compound; space group; system; functional; remark; result
C6H4ClNO; P21; +2% biaxial strain in the (100) plane; r2SCAN+D3(BJ); -; "E_strained − E_unstrained 0.493 meV per atom; half-trace of the in-plane stress tensor (compression negative) 0.300 GPa"
Mg3HgZnS5; R3m; +0.5% biaxial strain in the (11-20) plane; r2SCAN meta-GGA; -; "E_strained − E_unstrained 0.333 meV per atom; half-trace of the in-plane stress tensor (compression negative) 0.510 GPa"
tetragonal Sr2Sc2O5; P4/mmm; -0.75% (100) biaxial strain; r2SCAN meta-GGA; -; "E_strained − E_unstrained 0.495 meV per atom; half-trace of the in-plane stress tensor (compression negative) -0.781 GPa"
rock-salt SnSe; Fm-3m; +1.5% (111) biaxial strain; DFT (PBEsol); -; "E_strained − E_unstrained 2.750 meV per atom; half-trace of the in-plane stress tensor (compression negative) 1.128 GPa"
Co2AlSi2; P-3m1; +1.12% shear strain between [1-100] and [11-20]; PET-MAD-S 1.6 (machine-learned potential); -; "E_strained − E_unstrained 0.513 meV per atom; shear stress σs 1.257 GPa"
Sr2Pd3CuBi4; P-4m2; -1.6% uniaxial strain along [100]; HSE06 hybrid DFT; doubtful; E_strained − E_unstrained 0.116 meV per atom
rhombohedral Sr8SnPbO12; R-3; +1% [11-20] uniaxial strain; PET-MAD-S 1.6+D3(BJ) (machine-learned potential); -; "E_strained − E_unstrained 0.509 meV per atom; stress along the uniaxial loading direction (positive for tension) 1.043 GPa"
In5Al3P4Sb4; R3m; +0.8% biaxial strain in the (0001) plane; DFT (PBEsol); -; "E_strained − E_unstrained 1.264 meV per atom; half-trace of the in-plane stress tensor (compression negative) 0.902 GPa"
Y3Cu4Ge4; Immm; +3% uniaxial strain along [001]; HSE06 hybrid DFT; -; "E_strained − E_unstrained 8.845 meV per atom; stress along the uniaxial loading direction (positive for tension) 5.226 GPa"
rhombohedral ReB3; R-3m; +3% (0001) biaxial strain; r2SCAN meta-GGA; doubtful; E_strained − E_unstrained 25.30 meV per atom
X2 phase Y2SiO5; -; +0.5% (010) biaxial strain; PET-MAD-S 1.6 (machine-learned potential); -; "E_strained − E_unstrained 0.544 meV per atom; half-trace of the in-plane stress tensor (compression negative) 1.279 GPa"
rhombohedral Ba2PtNi3; R-3m; -1% [0001] uniaxial strain; PET-OMat-S (machine-learned potential); -; "E_strained − E_unstrained 0.526 meV per atom; stress along the uniaxial loading direction (positive for tension) -0.887 GPa"
monoclinic TaNbAsP; Cm; strained +4.5% in shear between [100] and [010]; r2SCAN meta-GGA; -; "E_strained − E_unstrained 11.17 meV per atom; shear stress σs 4.922 GPa"
orthorhombic Ga2CrTeO8; Cmmm; +1.2% (001) biaxial strain; SevenNet-0 (machine-learned potential); -; "E_strained − E_unstrained 2.322 meV per atom; half-trace of the in-plane stress tensor (compression negative) 2.808 GPa"
Co3CuAl4; P4/mmm; +2.4% uniaxial strain along [100], other dimensions held; r2SCAN meta-GGA; doubtful; E_strained − E_unstrained 6.026 meV per atom
monoclinic WP2; -; strained +3.38% in shear between [010] and [100]; SevenNet-l3i5 (machine-learned potential); -; "E_strained − E_unstrained 2.973 meV per atom; shear stress σs 1.808 GPa"
trigonal PbSb2O6; P-31m; -0.75% [1-100] uniaxial strain; SevenNet-l3i5 (machine-learned potential); -; "E_strained − E_unstrained 0.369 meV per atom; stress along the uniaxial loading direction (positive for tension) -1.028 GPa"
Pb5S2SeTe2; I4mm; +2.4% biaxial strain in the (110) plane; LAK; -; "E_strained − E_unstrained 8.633 meV per atom; half-trace of the in-plane stress tensor (compression negative) 1.611 GPa"
monoclinic Ti5Co2; C2/c; uniaxial strain ∥ [010]: +2%, transverse dimensions constant; DFT (PBEsol); -; "E_strained − E_unstrained 3.493 meV per atom; stress along the uniaxial loading direction (positive for tension) 3.703 GPa"
tetragonal InBi; P4/nmm; -3.6% (100) biaxial strain; PET-OMat-S (machine-learned potential); -; "E_strained − E_unstrained 6.841 meV per atom; half-trace of the in-plane stress tensor (compression negative) -0.374 GPa"
cubic Sc4C3; I-43d; -1.6% (110) biaxial strain; SevenNet-l3i5 (machine-learned potential); -; "E_strained − E_unstrained 5.594 meV per atom; half-trace of the in-plane stress tensor (compression negative) -4.173 GPa"
monoclinic LaYAg3Zn; Cm; +2% (100) biaxial strain; SevenNet-l3i5 (machine-learned potential); -; "E_strained − E_unstrained 3.317 meV per atom; half-trace of the in-plane stress tensor (compression negative) 1.122 GPa"
tetragonal In4Ga3AlAs8; P-4m2; +3% [110] uniaxial strain; MACE-MPA-0 (machine-learned potential); -; "E_strained − E_unstrained 3.004 meV per atom; stress along the uniaxial loading direction (positive for tension) 1.253 GPa"
cubic Pt7Pb; Fm-3m; -2% (110) biaxial strain; GFN1-xTB (tight binding); -; "E_strained − E_unstrained -0.162 meV per atom; half-trace of the in-plane stress tensor (compression negative) -0.504 GPa"